Calculated properties

* La2MnCo3As4 (space group P-4m2): r²SCAN (remark: not the ground state) lattice constant a 4.212 Å, lattice constant c 9.914 Å
* In6Ga2As5Sb3 (space group Cm), Sn-for-Sb substitution (Sn_Sb) (site 2 of 3), 1/6 substitution: GGA-PBEsol substitution energy 0.66 eV